First-principles data

Formula  Space group  Functional  Remark  Formation energy referenced to the P4/mmm phases of Pt2AgGa and Pd2AgGa [meV per atom]
tetragonal Ga2Ag2Pt3Pd  I4mm  AM05  doubtful: it includes the strain energy of another functional's geometry  -4.009